Computed values

Calculations on a-In-Ga-O (In:Ga = 1:1) containing an H_i defect (structure 2, 180 atoms per cell) with HISS (remark: a learned potential made the glass; the activation energy is too high, to judge by measurements) yield an effective long-range hopping barrier with the deepest site as energy zero, charge +1 of 1.47 eV.
Calculations on vacant O site in amorphous In–Ga–Zn oxide (In:Ga:Zn = 10:1:1) (structure 1, 177 atoms per cell) with HISS (remark: a learned potential made the glass; not checked against measurements) yield an effective long-range hopping barrier with the deepest site as energy zero, charge +2 of 1.55 eV.
Calculations on vacant O site in amorphous In–Ga–Zn oxide (In:Ga:Zn = 3:2:1) (sample-averaged) with HISS (remark: a learned potential made the glass; not checked against measurements) yield an effective long-range hopping barrier with the deepest site as energy zero, charge +2 of 1.58 eV.
Calculations on H at an interstitial site in amorphous InGaZnO4 formed by cooling at 3 K/ps (structure 1, 168 atoms per cell) with DD-PBE0 (remark: a learned potential made the glass; the activation energy is too high, to judge by measurements; corrected for the glass's own relaxation) yield an effective long-range hopping barrier with the deepest site as energy zero, charge +1 of 1.50 eV.
Calculations on a-Ga-Zn-O (Ga:Zn = 5:1) containing an H_i defect (structure 5, 174 atoms per cell) with HISS (remark: a learned potential made the glass; the activation energy is too high, to judge by measurements) yield an effective long-range hopping barrier with the deepest site as energy zero, charge +1 of 1.34 eV.
With DD-PBE0, we obtain for vacant O site in amorphous In–Ga–Zn oxide (In:Ga:Zn = 5:1:6) (structure 6, 162 atoms per cell) (remark: a learned potential made the glass; not checked against measurements) an effective long-range hopping barrier with the deepest site as energy zero, charge +2 of 1.00 eV.
With DFT-r2SCAN, we obtain for O vacancy in amorphous In–Zn–O with a cation ratio In:Zn of 1:5 (structure 3, 150 atoms per cell) (remark: a learned potential made the glass; not checked against measurements; corrected for the glass's own relaxation; a lower path may be missing) an effective long-range hopping barrier with the deepest site as energy zero, charge +2 of 1.21 eV.
Calculations on a-In-Ga-Zn-O (In:Ga:Zn = 4:2:3) containing an H_i defect (structure 6, 168 atoms per cell) with HSE06 (relaxed in HSE06) (remark: a learned potential made the glass; the activation energy is too high, to judge by measurements) yield an effective long-range hopping barrier with the deepest site as energy zero, charge +1 of 1.18 eV.
With DFT-HSE06, we obtain for an O vacancy in amorphous In-Ga-Zn oxide (In:Ga:Zn = 1:4:1) (174-atom sample no. 8) (remark: a learned potential made the glass; not checked against measurements) an effective long-range hopping barrier with the deepest site as energy zero, charge +2 of 1.32 eV.
Calculations on O vacancy in amorphous Ga–Zn–O with a cation ratio Ga:Zn of 1:1 (structure 5, 162 atoms per cell) with HSE06 (relaxed in HSE06) (remark: a learned potential made the glass; not checked against measurements; a lower path may be missing) yield an effective long-range hopping barrier with the deepest site as energy zero, charge +2 of 1.70 eV.
Calculations on interstitial H in amorphous In-Ga-Zn oxide (In:Ga:Zn = 1:1:2) (162-atom sample no. 5) with DFT-HSE06 (remark: a learned potential made the glass; the activation energy is too high, to judge by measurements) yield an effective long-range hopping barrier with the deepest site as energy zero, charge +1 of 1.28 eV.
Calculations on interstitial H in amorphous In-Ga-Zn oxide (In:Ga:Zn = 2:1:1) (171-atom sample no. 5) with HSE06 (relaxed in HSE06) (remark: a learned potential made the glass; the activation energy is too high, to judge by measurements) yield an effective long-range hopping barrier with the deepest site as energy zero, charge +1 of 1.66 eV.